First-principles data

compound  symmetry  system  theory  result
SnGe3  C2/m  neutral Sn vacancy (next to 4 Ge), 32-atom cell  HSE06  calculated E$_{gap}$ (HOMO-LUMO) 0.000 eV
CuI2O6  P21/m  -  DD-RSH-CAM  calculated E$_{gap}$ (HOMO-LUMO) 5.340 eV; maximum spin magnetic moment on a single atom 0.889 μ_B